amorphous 3:2:1 indium-gallium-zinc oxide, Ga atom (with a share of the trapped electrons; neighbours O at 1.86, 1.89 and 1.92 Å; nearest metal In at 2.62 Å; 2.09 Å from the defect) at an O vacancy holding one H (charge -1; as H on metal; the missing O was bonded to 2 In, 1 Ga and 1 Zn; nearest metals Ga at 2.1 Å, In at 2.1 Å, Zn at 2.5 Å, In at 2.5 Å and In at 3.6 Å) by HSE06 on r2SCAN geometries (remark: such values missed their lab check; a learned potential made the glass; metals trap two of the electrons, and in HSE06 such forms are almost never as stable as charge +1; includes a lasting rearrangement of the glass) → quadrupole coupling C_Q of ⁷¹Ga 38.2 MHz, field-gradient asymmetry η 0.15
amorphous 1:4:1 indium-gallium-zinc oxide, Ga atom (bonded to 4 O; 3.45 Å from the defect) at an O vacancy holding one H (charge -1; as H on metal; the missing O was bonded to 1 In, 1 Ga and 2 Zn; nearest metals Zn at 1.9 Å, Zn at 2.0 Å, Ga at 2.2 Å, In at 2.2 Å and Ga at 3.4 Å) by LAK on r2SCAN geometries (remark: such values missed their lab check; a learned potential made the glass; metals trap two of the electrons, and in HSE06 such forms are almost never as stable as charge +1; includes a lasting rearrangement of the glass) → quadrupole coupling C_Q of ⁷¹Ga 16.4 MHz
amorphous In-Ga-O with In:Ga = 1:5, Ga atom (bonded to 5 O at 1.88 to 1.99 Å), defect-free, quenched sample 8 by DFT-r2SCAN (remark: such values missed their lab check; a learned potential made the glass) → quadrupole coupling C_Q of ⁷¹Ga 29.2 MHz, field-gradient asymmetry η 0.29
amorphous 2:3:1 indium-gallium-zinc oxide, Ga atom (bonded to 5 O; 3.10 Å from the defect) at an O vacancy holding two H (charge +2; as one H on metal and a hydroxyl; the missing O was bonded to 1 In and 2 Ga; nearest metals Ga at 1.9 Å, In at 1.9 Å, Ga at 3.1 Å, Ga at 3.2 Å and Ga at 3.6 Å) by DFT-r2SCAN (remark: such values missed their lab check; a learned potential made the glass; includes a lasting rearrangement of the glass) → quadrupole coupling C_Q of ⁷¹Ga 14.8 MHz, field-gradient asymmetry η 0.56